Q: What does RPBE at r²SCAN's lattice give for the hydrogen interstitial (H_i) in diamond cubic silicon (Fd-3m, cubic) (+1 charge state, D3d symmetry)?
A: The mean distance from H to 2 Si neighbours (for the defect's H, 64-site cell, one k-point) is 1.588 Å.

Q: What does HSE06 at r²SCAN's lattice give for the vacancy-hydrogen pair (Va_C–H_i) in 4H-silicon carbide (4H host, C1-symmetric defect of net charge -1)?
A: The mean distance from H to 2 Si neighbours (for the defect's H, 96-site cell) is 1.631 Å.